{"compound": "bare monoclinic HfO2(001)", "system": "surface Hf atom (bonded to 5 O and H; 0.8 Å below the adsorbate-free surface's top heavy atom; one of 2 alike) beside reacted trisilylamine (split into H8NSi3 (on Hf and O) and H (on Hf)), coverage 0.95 per nm²", "method": "r²SCAN on r²SCAN+rVV10 geometries", "remark": "the surface is metastable, as it has a lower form; other products may be lower", "initial-state Bader charge of Hf (no core hole) [e]": 2.55, "Q_Bader of Hf (final state, incl. core-hole charge) [e]": 2.63, "full span of initial-state Hf 4f7/2 XPS shifts within the set of like atoms (highest − lowest) [eV]": 0.10}